- bismuth scandium oxide (BiScO3) [R3c], at 5 gigapascals: r2SCAN meta-GGA static dielectric constant 44
- Lu1 O3 Y1 [P3m1], -1.5% (0001) biaxial strain: DFT (PBE) static dielectric constant 21
- 4H-carborundum [P6_3mc], +1.5% (0001) biaxial strain: DFT-LDA static dielectric constant 11; vs measured: unstrained SiC (4H, P63mc): static permittivity = 10
- Na1 P1 Zn1 [P4/nmm], -3% axial strain in the [001] direction: DFT (PBEsol) (remark: doubtful) static dielectric constant 17
- O4 Sn1 Ti1 [Pnc2], ε = -2.4% along [010], all other strain components zero: DFT (PBE) static dielectric constant 22
- wurtzite gallium monophosphide [P6_3mc], -1.5% (0001) biaxial strain: DFT (PBEsol) static dielectric constant 12; vs measured: unstrained GaP (zincblende, F-43m): static permittivity = 11.1 (298 K)
- rock-salt rubidium iodide: revPBE static dielectric constant 7; vs measured: static permittivity = 4.94 (rock salt)
- Zn2SSe [P-4m2], +2% biaxial strain in the (001) plane, other dimensions held: DFT (PBE) static dielectric constant 11
- wurtzite tin monocarbide [P6_3mc], +1.5% (0001) biaxial strain: DFT (PBE) (remark: doubtful) static dielectric constant 15
- GaAlP2 [Cm], +1.6% biaxial strain in the (001) plane, other dimensions held: DFT (PBEsol) static dielectric constant 12
- defect chalcopyrite zinc selenogallate, +2% (001) biaxial strain: DFT (PBE) static dielectric constant 11
- Ba1 C1 Cl1 N1 S1 [P2_1/m], +1.5% axial strain in the [010] direction: DFT (PBE) static dielectric constant 8
- ordered Hf0.5Ti0.5O2 [Pmc2_1], +1.5% (100) biaxial strain: r2SCAN meta-GGA (remark: doubtful: two programs disagree under PBEsol) static dielectric constant 15; vs measured: unstrained Hf0.5Ti0.5O2 (Pbcn): static permittivity = 33.3 (ceramic, quenched (high) form)
- Al2 B2 Ga1 N5 [R3m]: DFT (PBEsol) static dielectric constant 11
- Al5 In1 Sb6 [P31m]: DFT (PBE) (remark: doubtful) static dielectric constant 14
- KNaCl2 [P-3m1], +0.75% biaxial strain in the (0001) plane: DFT (PBE) static dielectric constant 6
- lithium fluoride (LiF): DFT-LDA static dielectric constant 8; vs measured: static permittivity = 9.27 (NaCl structure)
- Al4P2AsSb [Pmm2], at 6 GPa: DFT (PBE) (remark: doubtful) static dielectric constant 11
- Mg3ZnO4 [P4/mmm], -1.2% uniaxial strain along [001]: DFT (PBE) static dielectric constant 14
- Br2 I1 Tl3 [P-6m2], +0.5% axial strain in the [0001] direction: DFT (PBEsol) static dielectric constant 18
- CdI2-type stannic selenide, -3% (0001) biaxial strain: PBE+D3(BJ) (remark: doubtful) static dielectric constant 19; vs measured: unstrained SnSe2 (P-3m1): static permittivity = 23.2 (in the basal plane, infrared reflectivity)
- half-Heusler TaFeSb [F-43m]: DFT (PBE) static dielectric constant 37
- Al3 As1 B2 P4 [R3m]: r2SCAN meta-GGA (remark: doubtful) static dielectric constant 10
- alpha-cristobalite SiO2 [P41212], at 12 GPa: DFT (PBEsol) static dielectric constant 5; vs measured: SiO2 (cristobalite, P41212) at ambient pressure: static permittivity = 3.81 (ceramic, microwave frequency)
- ordered ZnS0.4Se0.4Te0.2 [I-4m2], ε = +3% along [001], all other strain components zero: DFT (PBEsol) (remark: doubtful) static dielectric constant 11
- O2 Sn1 Zn1 [P4mm]: PBE+D3(BJ) static dielectric constant 13
- orthorhombic indium(II) sulfide, at 1 gigapascals: DFT (PBEsol) static dielectric constant 21
- ordered AlP0.25Sb0.25As0.5 [I-4], +0.8% (001) biaxial strain: DFT (PBEsol) (remark: doubtful) static dielectric constant 12
- zinc monoselenide (ZnSe): DFT (PBE) (remark: doubtful) static dielectric constant 11; vs measured: static permittivity = 9.1 (cubic, 300 K)
- ordered Sc0.25Ga0.25Al0.5N [Pm], +1.5% (010) biaxial strain: r2SCAN meta-GGA static dielectric constant 10
- GaAlB2N4 [Pm]: DFT (PBE) static dielectric constant 11
- ordered Sn0.5Ge0.25Si0.25O2 [Cmmm], +2.4% axial strain in the [001] direction: DFT (PBEsol) (remark: doubtful) static dielectric constant 14